{"compound": "mercury(II) iodide", "space_group": "No. 141", "system": "isolated sheet, layer number N = 1", "method": "r²SCAN+rVV10", "valence band maximum below the vacuum level [eV]": 6.7}
{"compound": "Ga2Pd2PtRh", "system": "(110)-cut slab, ca. 7 Å thick, in the ordered crystal's own setting, outermost Ga sites occupied by Sn", "method": "DFT-PBEsol", "N(E) within ~0.2 eV of E_F [states/eV per atom]": 0.575}
{"compound": "Rh4SiP", "space_group": "R-3m", "system": "C substituting for P, 1 in 4", "method": "DFT-r2SCAN", "a-axis lattice constant [Å]": 3.948, "c lattice constant [Å]": 18.55, "average distance from the dopant site to its 8 nearest neighbors [Å]": 2.300, "per-atom volume change ΔV/V_0 [%]": -1.719}
{"compound": "ordered In0.6Al0.4P0.8As0.2", "space_group": "No. 44", "method": "PET-MAD-S 1.6 (machine-learned potential)", "Debye characteristic temperature from elastic data [K]": 335.5}
{"compound": "Ca2Cu3", "system": "(10-10) film, about 11 Å thick, with Eu for the outermost Ca", "method": "DFT-r2SCAN", "calculated band gap E_g [eV]": 0.0}
{"compound": "HgSbAs", "space_group": "No. 156", "system": "Bi atom occupying a Sb lattice site, on 1 of 9 sublattice sites", "method": "DFT-r2SCAN", "remark": "doubtful", "N(E) within ~0.4 eV of E_F [states/eV per atom]": 0.250}
{"compound": "CdZn5O6", "space_group": "C2/m", "system": "neutral Zn vacancy (site 3 of 3), 24-atom cell", "method": "HISS", "total magnetic moment per cell [μB]": 2}
{"compound": "Rh7V3", "space_group": "No. 12", "method": "DFT-r2SCAN", "cell volume per atom [A^3/atom]": 13}